Task: estimate the HISS result for an O vacancy with added 2 H near the interface of Al2O3 on GaN(0001) (0.8 Å into the amorphous Al2O3 from interface 1, the Ga face, (0001), of GaN against Al2O3) (remark: one site in one model; a metastable level in HSE06; the passivant doesn't stay bonded at the defect; the same calculation in HSE06 missed its lab check).
Answer: +3/+2 trap level above the GaN valence band edge 0.38 eV

Q: What does HSE06 on r2SCAN+rVV10 geometries give for polar orthorhombic (Pca21) Hf0.75Zr0.25O2 with Mg on 6.25% of the cation sites and compensating vacancies on 3.12% of the O sites (stress-free, one quasi-random Hf23Zr7Mg2O62 cell, uniform polarization reversal with oxygen crossing the cation planes, through Pbcm)?
A: The calculated energy band gap (at the transition state) is 4.96 eV.

Task: estimate the DFT-r2SCAN result for Ga-substituted polar orthorhombic Hf0.5Zr0.5O2 with Ga on 12.5% of cation sites and 3.12% of the O sites vacant to compensate it (lattice-matched to the polar phase's (111) plane under -2% biaxial strain, own minimum-energy orientation, cation disorder from a single Hf14Zr14Ga4O62 SQS) (remark: not checked against measurements; the monoclinic phase is strongly distorted; the best-oriented polar phase is strongly distorted).
Answer: relative energy ΔE (vs. monoclinic film) 21.2 meV per formula unit

Q: What does PBEsol on r2SCAN geometries give for a recoiling S atom in MoS2 (2H polytype, bonded to 3 Mo, 150-atom cell at 0 K, at r2SCAN+rVV10's lattice, kicked about 3° off [0001], 47° from pointing at a bonded neighbour, on a line that passes 0.2 Å from the S atom 3.1 Å ahead, one trajectory after a recoil of 32.6 eV) (remark: not checked against measurements)?
A: The stored energy E_stored of the displacement damage after structural relaxation is 6.21 eV.

Q: What does BEEF-vdW on rev-vdW-DF2 geometries give for an ordered monolayer of the amine C18H39N (R-NH2 → RNH2*, R = octadecyl) on bare Ti(0001) (4.49 molecules per nm², 1 per cell) (remark: not checked against measurements; r2SCAN+rVV10's magnetism here may be an artefact; without spin, though the layer may be magnetic)?
A: The energy of reaction per attached molecule starting from the unfunctionalised substrate and the gas (negative if downhill) is -1.94 eV.

Task: estimate the optB88-vdW on rev-vdW-DF2 geometries result for an ordered monolayer of the phosphonic acid C10H6F17O3P (R-PO(OH)2 → RPO3H* + H*, R = 1H,1H,2H,2H-perfluorodecyl, H* on a surface anion) on bare tetragonal SrTiO3(001), TiO2-ended (remark: this kind of calculation missed its lab check).
Answer: surface density that minimises the energy per adsorbed molecule (1.65, 2.2 and 3.3 compared) 3.30 molecules/nm²

Q: What does HSE06-D3(BJ)//r2SCAN+rVV10 give for the etch step (*O)SiF3 + HF(g) + NH3(g) → *OH + NH3(g) + SiF4(g) (HF breaking the last Si-O back bond, with NH3 as the proton's relay; once the site has reacted with 2 HF) on amorphous SiO2 with 1.4 × 10¹⁴ free OH groups/cm² (initial d(Si-F) = 1.56, 1.57, 1.58 Å and d(Si-O) = 1.59 Å at the reacting Si, 1.59 Å bond broken, cell area 1.45 nm²) (remark: r2SCAN+rVV10 missed its lab check on barriers; a barrierless path may exist; a higher saddle may lie on the way; one patch of a glass that a learned potential made; one site of one small amorphous model; the saddle covers only a later part of the step; the saddle covers only part of the step; the surface is metastable, as it has a lower form)?
A: The backward activation energy E_a,b (adsorbed products as reference) is 0.12 eV.

Q: What does r2SCAN on HSE06 geometries give for substitutional Be on the C site in 4H-SiC (4H polytype, charge -1, spin 1/2, on the quasi-cubic site of C, about Cs symmetry, nucleus: Si with 4 C at 1.89 to 1.91 Å, 3.15 Å from the atom with the most spin) (remark: the isotropic part lacks core polarization)?
A: The Fermi-contact hyperfine coupling a for silicon-29 is 3.33 MHz and the A_dip(²⁹Si) (A∥ = A_iso + 2A_dip) is -1.53 MHz.

Task: estimate the RPBE result for a regular Ge-O bond near the GeO2/Ge(001) interface (1.4 Å into the amorphous GeO2 from interface 1, total charge 0, reaction: among the atoms of Ge-O + H2O, a step that breaks Ge-O and O-H and forms Ge-O and O-H) (remark: one path at one site in one model; a more direct path may be much lower; more than one step, with one saddle converged; not checked against measurements).
Answer: activation barrier in the forward direction 0.86 eV and backward barrier 0.40 eV

Task: estimate the r2SCAN+rVV10 result for Gd-substituted polar orthorhombic HfO2 with Gd on 6.25% of cation sites and 1.56% of the O sites vacant to compensate it (lattice-matched to the polar phase's (111) plane under -2% biaxial strain, own minimum-energy orientation, cation disorder from a single Hf30Gd2O63 SQS).
Answer: average effective coordination number of Gd 6.4, average bond length of Gd 2.274 Å, average effective coordination number of Hf 6.7, average bond length of Hf 2.116 Å, average effective coordination number of O 3.4 and average bond length of O 2.120 Å

Task: estimate the PBE0-D3(BJ)//ωB97X-D3(BJ) result for the gas-phase ligand exchange SiF4 + SiH2Cl2 → SiHF3 + SiHCl2F (remark: not checked against measurements).
Answer: ΔH_r(T = 298 K) 0.5 kJ mol⁻¹

Task: estimate the DFT-r2SCAN result for an O atom (bonded to 2 Ga and 1 Zn; 3.64 Å from the defect) at an O vacancy (charge +2; the missing O was bonded to 2 Ga and 1 Zn; nearest metals Ga at 2.0 Å, Ga at 2.4 Å, Zn at 2.9 Å, Ga at 3.0 Å and Zn at 3.7 Å) in amorphous gallium-zinc oxide (2:1 Ga:Zn) (remark: such values missed their lab check; a learned potential made the glass; includes a lasting rearrangement of the glass).
Answer: C_Q (e²qQ/h) of ¹⁷O 3.21 MHz and asymmetry η_Q of the quadrupole coupling tensor 0.81